TaCrMo2N4 [P-6m2], -2.25% uniaxial strain along [11-20]
functional: GGA-PBEsol
average volume per atom: 9.4 Å^3/atom

MoTeSe [R3m, No. 160]
functional: r²SCAN+rVV10
average volume per atom: 23.1 Å^3/atom

Pt$_2$SnS$_3$Se$_3$ [P3m1, No. 156], +1.5% uniaxial strain along [11-20]
functional: rev-vdW-DF2
average volume per atom: 21.1 Å^3/atom

Al$_8$C$_3$Si$_3$ [Cm, No. 8], +2% biaxial strain in the (001) plane
functional: MACE-MPA-0 (machine-learned potential)
average volume per atom: 15.2 Å^3/atom